Within HSE06, a neutral missing Y atom (next to 3 Ge and 3 Te) in Y₆Ge₂BiTe₃ in C2/m, no. 12 (36-atom cell) is found to have a density of states within about 0.4 eV of the Fermi level of 0.172 states/eV per atom.
W2SnTe4Se2 in P1 was studied in HSE06, where its theoretical band gap equals 0.00 eV.
Within r2SCAN, Ge incorporated on the Li sublattice in ferroelectric lithium metaniobate (1 in 8) is found to have a lattice constant a of 5.226 Å, a lattice constant c of 13.85 Å, a mean distance from the doped site to its 6 nearest neighbours of 2.245 Å and a change in volume per atom of 3.252 %.
Cd₂Zn₄STe₂Se₃ in Cm, no. 8 was studied in PET-OMat-S (machine-learned potential), where its shear modulus (Hill average) equals 21.00 GPa, its Young's modulus (Hill average) equals 54.95 GPa, its highest zone-centre vibration of the computed cell equals 278.8 cm⁻¹, its energy of mixing from Cd2Zn4STe5 and Cd2Zn4SSe5 in the Cm structure equals 3.156 meV/atom, its Poisson's ratio (Hill average) equals 0.308 and its longitudinal speed of sound in a polycrystal equals 3.822 km/s.